We ran AM05 on a W-for-Cu substitution in Heusler TiCu₂Al (1 in 16) (remark: doubtful: it includes the strain energy of another functional's geometry) and found that its substitution energy E_sub is 1.19 eV.
We ran PBE0-1/3 on Te substituting for Br (next to 2 Ge and 1 Mn) in Mn2GeBr6 (C2/m) (1 in 24) and found that its calculated largest eigenvalue gap in the neighborhood of the Fermi level is 2.996 eV, its net magnetic moment of the simulation cell (spin only) is 39 μ_B and its largest atomic spin magnetic moment is 4.597 μ_B.
When a Cr-for-Mo substitution (next to 4 S and 2 Se) in ordered MoVS₁.₅Se₂.₅ (Pm, #6) (1 in 4) is calculated with MVS, the spin polarisation near the Fermi level is -26.75 % and the largest atomic spin magnetic moment is 2.304 μ_B.
We ran hybrid DFT (HSE06) on a Sn-for-Pb substitution in strontium lead oxide (Sr₄PbO₅) (I4, #79) (1 in 4) and found that its calculated largest eigenvalue gap in the neighborhood of the Fermi level is 3.384 eV and its calculated energy of the lowest unoccupied state relative to the highest occupied state is 3.384 eV.
When a neutral O vacancy (site 1 of 4) in FePO4 (P-1) (36-atom cell, from the pure elements) is calculated with hybrid DFT (HSE06) (remark: doubtful: it includes the strain energy of another functional's geometry), the E_f is 4.32 eV.
When a (100)-oriented film of La₃GeN (about 10 Å thick (on the ordered crystal's own axes), with Gd for the outermost La) is calculated with DFT (r2SCAN), the work function φ is 2.50 eV.
When a Si-for-Al substitution (9-fold site) in intermetallic La₃NiAl₅ (P31m, #157) (1 in 15) is calculated with DFT (r2SCAN), the substitution energy E_sub is -0.71 eV.
When a (101̄1)-oriented surface of titanium chromium carbide (Ti₂Cr₂C₃) (R3̄m, #166) (12.7 Å film) is calculated with DFT (PBEsol), the net magnetization is 0.08 μB per atom.
We ran hybrid DFT (HSE06) on a Ge-for-Ga substitution (site 3 of 3) in intermetallic Ba₂Pt₃PdGa₄ (C222, #21) (1 in 12) and found that its substitution energy E_sub is 0.11 eV.
We ran r2SCAN+rVV10 on an As-for-Si substitution in manganese cobalt silicide (Mn₃Co₄Si) (I4/mmm, #139) (1 in 4) and found that its DOS within ~0.4 eV of EF is 0.534 states/eV per atom, its spin polarisation near the Fermi level is 70.23 %, its net magnetic moment of the simulation cell (spin only) is 53 μ_B and its largest atomic spin magnetic moment is 3.239 μ_B.
When ordered SnGe₀.₅Si₁.₅N₄ (Cc, #9) is calculated with DFT (r2SCAN), the cell volume per atom is 12.7 Å3/atom.
We ran DFT (PBEsol) on a neutral Ni-on-Cu antisite in Ni4CuAl3 (P4/mmm) (32-atom cell) and found that its DOS within ~0.4 eV of EF is 0.562 states/eV per atom.
We ran MACE-MPA-0 (machine-learned potential) on ScRhAs (P-62m) and found that its bulk modulus K is 150 GPa.
We ran r2SCAN+SOC on a (110)-oriented surface of intermetallic LaYRhCu (F4̄3m, #216) (9.9 Å film) and found that its work function φ is 2.75 eV.
We ran hybrid DFT (HSE06) on a (100)-oriented surface of sodium indium bromide (Na₄InBr₅) (I4/m, #87) (4.8 Å film) and found that its γ_surf is 0.17 J/m^2.
When Cu2AgAuGa4O8 (C2/m) is calculated with hybrid DFT (HSE06), the energy of mixing ΔE_mix (reference states: AgAu₃Ga₄O₈ and Cu₃AgGa₄O₈, both in space group R3̄m) is 0.760 meV atom⁻¹.
We ran DFT (r2SCAN) on intermetallic AgCu₉ (Cmmm, #65) and found that its length of lattice vector a is 3.654 angstrom, its b-axis lattice constant is 18.06 angstrom, its lattice constant c is 3.652 angstrom, its ρ_calc is 9.366 g/cc, its average nearest-neighbour interatomic distance is 2.528 angstrom and its separation of the closest pair of atoms is 2.514 angstrom.
When a freestanding sheet of tantalum nickel telluride (TaNi₂Te₂) (Pnma, #62) (2 layers) is calculated with HSE12s, the calculated band gap is 0.00 eV.
We ran MACE-MPA-0 (machine-learned potential) on a Cd-for-Ti substitution in C15 TiCr₂ (1 in 8) and found that its substitution energy E_sub is 1.22 eV.
We ran HSEsol on a (110)-oriented surface of intermetallic VPtGa (I4mm, #107) (3.9 Å film) and found that its DOS within ~0.2 eV of EF is 0.654 states/eV per atom.
When the neutral Y self-interstitial in yttrium platinum aluminum silicide (Y₃PtAl₃Si₂) (P6̄2m, #189) (27-atom cell, from the pure elements) is calculated with TM (remark: doubtful: it includes the strain energy of another functional's geometry), the E_f is 5.68 eV.
We ran rMS-RPBEl on the neutral Se vacancy (site 3 of 9) in MoV₄SSe₉ (R3m, #160) (45-atom cell, from the pure elements) (remark: doubtful: it includes the strain energy of another functional's geometry) and found that its E_f is 0.76 eV.
When a neutral Sb-on-As antisite (site 1 of 2) in Al5PAs2Sb2 (R3m) (70-atom cell) is calculated with mBJ, the calculated largest eigenvalue gap in the neighborhood of the Fermi level is 1.302 eV and the calculated energy of the lowest unoccupied state relative to the highest occupied state is 1.302 eV.
We ran DFT (PBEsol) on a (100)-oriented surface of strontium iridium oxide (Sr₂IrO₃) (Immm, #71) (7.3 Å film) and found that its work function φ is 2.50 eV.
When the neutral Nb vacancy (site 4 of 5) in intermetallic Nb₁₄VPt (P4/mmm, #123) (32-atom cell, from the pure elements) is calculated with hybrid DFT (HSE06) (remark: doubtful: it includes the strain energy of another functional's geometry), the E_f is 3.41 eV.
When the (010) surface of AuAg4Al (Cmmm) (12.5 Å film) is calculated with DFT (r2SCAN), the DOS within ~0.2 eV of EF is 0.299 states/eV per atom.
We ran r2SCAN+rVV10 on a (100)-oriented surface of ordered PbSe₀.₄Te₀.₆ (Immm, #71) (4.4 Å film) (remark: doubtful: the cells may differ in a second way, such as a distortion that only some of them made, so their differences needn't come from the stated change) and found that its γ_surf is 0.34 J/m^2.
We ran TM on a (100)-oriented surface of Z-phase TaCrN (P4/nmm, #129) (6.0 Å film) and found that its work function φ is 4.25 eV.
We ran DFT (PBEsol) on a neutral Se-on-Sn antisite in K2SnSe3 (P-1) (36-atom cell) and found that its calculated largest eigenvalue gap in the neighborhood of the Fermi level is 1.230 eV and its calculated energy of the lowest unoccupied state relative to the highest occupied state is 1.230 eV.
When the neutral Nb vacancy in niobium tungsten oxide (NbWO₄) (I4₁md, #109) (36-atom cell) is calculated with DFT (r2SCAN), the average outward relaxation of the first-neighbor shell around the defect is 0.077 angstrom and the largest displacement of a host atom is 0.439 angstrom.
When zirconium molybdenum tungsten oxide (ZrMoWO₈) (Cc, #9) is calculated with DFT (PBEsol) (remark: doubtful: two programs disagree under PBEsol), the extinction coefficient at 193 nm is 1.328.
We ran HISS on a Ga-for-Sb substitution (next to 3 Ni, 1 Rh and 6 Ti) in titanium rhodium nickel antimonide (Ti₂RhNiSb₂) (R3m, #160) (1 in 8) and found that its DOS within ~0.4 eV of EF is 0.322 states/eV per atom.